DFT results

crystal	space group	case	theory	remark	axial hyperfine parameter b of ⁹¹Zr (defined by A∥ = a + 2b) [MHz]
monoclinic ZrO2	P21/c	Fe_Zr, charge 0, spin 2, about C1 symmetry, nucleus: Zr with 7 O at 2.04 to 2.27 Å, 3.15 Å from the atom with the most spin	r²SCAN on HSE06 geometries	hardly checked against measurements for such a metal; the ground state is unsure; the isotropic part lacks core polarization; in a test radical the isotropic part was over 25% off the all-electron value	-0.68